* gaseous Cu(OAc), name: (acetato)copper: binary-encounter-Bethe (BEB) theory on G0W0 levels//ωB97X-D3(BJ) (remark: not checked against measurements) 10 eV total electron ionisation (EI) cross-section 0.0502 Å², 12 eV total electron ionisation (EI) cross-section 0.457 Å², 15 eV total electron ionisation (EI) cross-section 1.44 Å², 20 eV total electron ionisation (EI) cross-section 3.68 Å², 30 eV total electron ionisation (EI) cross-section 7.07 Å², 50 eV total electron ionisation (EI) cross-section 10.4 Å²
* gas-phase oxygen transfer WCp2 + N2O → WOCp2 + N2: PBE0-D3(BJ)//ωB97X-D3(BJ) (remark: the same calculation in ωB97M-V missed its lab check on activation energies; spin-contaminated; strong spin-orbit coupling is left out; a far lower saddle may exist) ΔH‡ (298 K, singlet path, vs. separated reactants) 45.1 kJ mol⁻¹
* bare, unpassivated (111) Cu2O, C atom (bonded to 3 H and O) of intact adsorbed MeOH, coverage 0.81 per nm²: r²SCAN on r²SCAN+rVV10 geometries (remark: another termination may be more stable; the surface is metastable, as it has a lower form; includes a rearrangement of the slab; less sure, as electrons probably drifted into a level that the hole pulls down) Bader atomic charge q(C) in the core-hole final state, hole charge counted -0.62 e, Bader electrons gained by the adsorbate upon core-hole creation (overestimates the charge transfer) 0.21
* IGZO (#10), gold at the gallium position, Ga and Zn ordered in rows, charge -1, spin 1/2, about Cs symmetry, nucleus: Ga with 5 O at 1.91 to 1.97 Å, 3.12 Å from the atom with the most spin: r²SCAN on HSE06 geometries e²qQ/h for ⁶⁹Ga -14.8 MHz, N↑ − N↓ in the atom's Voronoi cell -0.001 electrons
* AlH(CH3)2 adsorbed on Al/Sc-terminated Al3Sc(111) precovered with 8.6 CH3 per nm², 1.16 nm² cell: optB88-vdW//rev-vdW-DF2 (remark: a rough estimate, and no saddle; the path's top lies elsewhere) E_barrier for adlayer penetration, from the gas phase 0.50 eV
* wurtzite Al0.67Sc0.33N(0001) capacitor with short-circuited Mo(110) electrodes, 8 cation planes thick, ordered alloy with zigzag chains of the rarer cation, bcc Mo strained to fit the film, abrupt single-domain model, with Sc in place of all the outermost cations at its top interface, at the bottom electrode: r²SCAN+rVV10 (remark: this method missed its lab check; carriers spilled into the film in r2SCAN+rVV10, so barriers and fields reflect a pinned band edge, not the interface; includes any change in the interface's bonding) Φn(P away from electrode) − Φn(P toward electrode) -0.60 eV, effective screening length -0.022 Å
* a-InGaO (In:Ga = 1:2), O atom (bonded to 1 In and 2 Ga; 3.16 Å from the defect) at interstitial H (charge +1; as a hydroxyl; nearest metals Ga at 2.4 Å, In at 2.6 Å, In at 2.7 Å, In at 2.9 Å and Ga at 3.1 Å): HSE06 on r²SCAN geometries (remark: such values missed their lab check; a learned potential made the glass) ¹⁷O quadrupole coupling constant (C_Q) 3.66 MHz
* otherwise clean GaP(001)-2×4 with mixed dimers, reaction AsH3(g) + Cl* → AsH2* + HCl(g) (exchange with a surface group; the molecule's H atom bonds to the surface group's Cl atom, and the rest of the molecule stays on the surface) at a surface Ga atom, a neighbouring P bears H, 2.36 nm² cell: transition-state theory on rev-vdW-DF2//r²SCAN+rVV10 (remark: not checked against measurements; the barrier may be largely the molecule's release from another site; the products lie above the transition state) log10 of the reaction rate per free site (s⁻¹) from the gas phase at 1 Torr and 400 °C -1.3, log10 of the reaction rate per free site (s⁻¹) from the gas phase at 1 Torr and 550 °C -0.6, log10 of the reaction rate per free site (s⁻¹) from the gas phase at 1 Torr and 700 °C -0.1, log10 k for the surface reaction of the adsorbed reactant (k in s⁻¹, 400 °C) 4.5, log10 k for the surface reaction of the adsorbed reactant (k in s⁻¹, 550 °C) 5.9, log10 k for the surface reaction of the adsorbed reactant (k in s⁻¹, 700 °C) 6.8
* a-GaZnO (Ga:Zn = 5:1), O atom (bonded to 2 Ga and 1 Zn; 3.04 Å from the defect) at interstitial H (charge -1; as a hydroxyl; nearest metals Ga at 2.4 Å, Zn at 2.5 Å, Zn at 2.5 Å, Ga at 2.6 Å and Ga at 2.7 Å): LAK on r²SCAN geometries (remark: such values missed their lab check; a learned potential made the glass; metals trap two of the electrons; includes a lasting rearrangement of the glass) ¹⁷O quadrupole coupling constant (C_Q) 4.62 MHz
* PdSi (Pnma), interstitial C next to a vacancy of Si: RPBE + defect scattering theory (remark: not checked against measurements; another form may be the real one; only metastable, as the same atoms are lower as a pair) orientationally averaged specific residual resistivity (dilute limit) 35.9 μΩ cm per at.%
* In-Ga-Zn oxide (amorphous, 1:1:2 metal atomic ratio), O atom (bonded to 1 Ga and 3 Zn; 3.59 Å from the defect) at interstitial H (charge -1; as a hydroxyl; nearest metals Ga at 2.3 Å, Ga at 2.4 Å, In at 2.8 Å, In at 2.8 Å and Zn at 2.9 Å): DFT-r2SCAN (remark: such values missed their lab check; a learned potential made the glass; it may ionize in a larger cell; metals trap two of the electrons, and in HSE06 such forms are almost never as stable as charge +1; includes a lasting rearrangement of the glass) ¹⁷O quadrupole coupling constant (C_Q) 2.09 MHz, EFG tensor asymmetry 0.87
* H_i in a-In-Si-O (In:Si = 14:1), Fermi level at the conduction band minimum, against ½H2: DD-PBE0 (remark: a learned potential made the glass; not checked against measurements) std. dev. of formation energy over sites, q = +1 0.16 eV, width (standard deviation) of the distribution of formation energies over sites for charge -1 (hydride centers only at -1) 0.30 eV
* alpha-Al2O3 (R-3c), C on Al's site next to C on O's site, charge 0, spin 1/2, about C1 symmetry, nucleus: O with 4 Al at 1.86 to 1.98 Å, 2.78 Å from the atom with the most spin: DFT-HSE06 a_iso(¹⁷O) -16.1 MHz, anisotropic ¹⁷O hyperfine coupling constant b (A∥ = a + 2b) -6.07 MHz, eQV_zz/h at the ¹⁷O nucleus 2.30 MHz, asymmetry parameter of the electric-field-gradient (EFG) tensor 0.57, N↑ − N↓ in the atom's Voronoi cell 0.036 electrons, integrated s spin density inside the atomic PAW sphere 0.002 electrons
* monoclinic zirconia, iridium at the zirconium position, net spin 1 μB at charge -4 and 0 μB at charge -5: DD-r²SCAN (remark: it has rearranged away from the named sites; one charge is never the lowest (negative U)) ΔQ (-4/-5) 3.44 amu^½ Å, ΔR_max between charge states -4 and -5 0.16 Å
* a-InZnO (In:Zn = 2:1), In atom (bonded to 5 O at 2.02 to 2.24 Å), defect-free, quenched sample 8: r²SCAN with semicore states (remark: such values missed their lab check, which had only other elements; a learned potential made the glass) ¹¹⁵In NMR quadrupolar coupling parameter C_Q 375 MHz
* β-Si3N4(10-10) surface terminated with 4.5 NH2 and 4.5 NH per nm², band of the free N-H stretch of hydrogen-bonded NH2 bonded to Hf and Si (one mode per cell) at the reacting site after the step N-H* + HfCl4 → N-HfCl3* + HCl, 1.3 nm² cell: rev-vdW-DF2 (remark: not checked against measurements; the product may have lower forms) integrated IR absorption intensity per cell, polarised along the surface normal 0.4 km/mol
* niobium (#229), in shear on (110) along [001], other stresses relaxed: DFT-r2SCAN (remark: the structure may change to another form before the highest stress) Nb–Nb distance for the most elongated Nb–Nb neighbor pair under 21% shear strain 3.195 Å, Nb–Nb distance for the most elongated Nb–Nb neighbor pair under 24.5% shear strain 3.259 Å, Nb–Nb distance for the most elongated Nb–Nb neighbor pair under 28% shear strain 3.328 Å, Nb–Nb distance for the most elongated Nb–Nb neighbor pair under 31.5% shear strain 3.396 Å
* amorphous In-Ga oxide (In:Ga = 3:1), O atom (bonded to 2 In and 1 Ga; 3.16 Å from the defect) at interstitial H (charge -1; as H on metal; nearest metals In at 1.8 Å, In at 2.3 Å, Ga at 2.4 Å, Ga at 2.6 Å and Ga at 2.9 Å): DFT-r2SCAN (remark: not checked against measurements; a learned potential made the glass; it may ionize in a larger cell; usually not the lowest form at this charge; without the cell's charged background, about 0.2 eV higher per unit of positive charge; with the core hole its sign may differ) ΔEB(O 1s, initial state) with respect to the pristine-film O average -0.33 eV, initial-state O 1s core-level binding energy shift relative to the same atom in the defect-free structure -0.02 eV
* SbH(NiPr2)⁻ + H dissociation channel of isolated SbH2(NiPr2)⁻: ωB97M-V//ωB97X-D3(BJ) (remark: not checked against measurements; the ion is at best metastable) dissociation energy D_0 1.21 eV
* amorphous SiO2 with a monoclinic HfO2(001) overlayer, Si atom (bonded to 3 O at 1.69 to 1.75 Å and 1 Hf at 2.69 Å; 1.4 Å from the defect's centre; 0.6 Å into the amorphous SiO2 from the interface) at an O vacancy (charge -1; spin moment 1 μB; 0.6 Å into the amorphous SiO2 from the interface) in a stack: HSE06 ΔSCF (remark: atoms' shifts narrowly missed their lab check; one small model of the interface; the mean of any spin-split line; the frozen core made Si's shifts 12% too large in test molecules) core-level shift (CLS) of Si 2p from its mean binding energy inside the pristine (defect-free) amorphous SiO2 -2.79 eV
* Si monovacancy near the interface between Si2N2O and Si(001), 2.3 Å into the Si from interface 1, at a site bonded to 4 Si: DFT-HSE06 (remark: one site in one model) total spin magnetisation in charge state +1 1 μB, minimum silicon–silicon separation across the vacancy in the +1 charge state 2.47 Å, largest Hirshfeld-projected spin on any one atom, an Si atom, charge state +1 0.52 μB
* aqueous WO2(OH)-OWO2OH + OH⁻ reaction (W–O cleavage, WO3 cluster model), 3 further explicit waters, etchant at 1 mol/L, hydrolysis: DLPNO-CCSD(T)/CBS//B3LYP-D4 plus ωB97M-V/SMD solvation (remark: this method missed its lab check; the vibrations don't confirm a saddle; the metal has fewer neighbors than in many solids, so may react far more easily than its film; the metal may hold too few waters; ωB97M-V's barriers on metals are below measured ones; forms with a further bridge, which can be much lower, were left out) Gibbs energy of activation at 25 °C taken as the largest increase from the reactants or any preceding minimum 46.9 kJ mol⁻¹, log10 of the per-bond transition state theory rate in s⁻¹ at 25 °C in 1 M etchant 4.6
* vacuum-separated HfO2 (112) slab containing 8 cation planes and constructed from the tetragonal structure (space group P42/nmc), indexed on a 3.6 × 3.6 × 5.2 Å cell, at +3% biaxial strain, bare: r²SCAN+rVV10 (remark: not checked against measurements; it may have no barrier to the lower form; only metastable) γ_surf (mean of both faces, relative to the equally strained crystal) 1.97 J m⁻², energy with respect to strain-free monoclinic bulk (P21/c) 767.4 meV per cation, ΔE above the lowest-energy configuration found for the same film 82 meV per cation
* silicon dangling bond with two Si neighbors and one O neighbor, near the interface between Si(001) and HfO2, 0.4 Å into the Si from interface 1, the upper (001) face of Si against HfO2, total charge 0, reaction: Si-H → bare Si + H in a nearby bond: HISS + transition-state theory with a kT/h prefactor (remark: one path at one site in one model; the same calculation in HSE06 missed its lab check) log10(kf/s⁻¹) with zero-point energy correction at 125 °C -25.3, log10(kf/s⁻¹) with zero-point energy correction at 400 °C -9.5